First-principles data

formula  space group  theory  remark  result
Sc₂BiSbTe₆  Pm, no. 6  r2SCAN+rVV10  doubtful: it includes the strain energy of another functional's geometry  formation energy -0.80 eV/atom
Cr₄BC  I422, no. 97  WC  -  density of states within about 0.4 eV of the Fermi level 0.852 states/eV per atom